Simulation summary

[ωB97M-V//ωB97X-D3(BJ)] gaseous POF3, name: phosphoryl fluoride: P 3s component of the MO hosting the attached electron after geometry relaxation of the anion = 27 %, F 2p component of the MO hosting the attached electron after geometry relaxation of the anion = 26 %, P 3p component of the MO hosting the attached electron after geometry relaxation of the anion = 24 %, O 2p component of the MO hosting the attached electron after geometry relaxation of the anion = 13 %, fraction of the excess-electron orbital not spanned by the occupied free-atom shells at the anion equilibrium geometry = 8 %, r_rms of the extra electron's orbital in the relaxed anion = 1.6 Å